Computed values

Crystal, Symmetry, Method, K_0 [GPa]
ordered Hf0.5Ti0.5Ge2, Amm2, r2SCAN, 118
magnesium manganese zirconium sulfide MgMnZrS4, Imma, r2SCAN, 70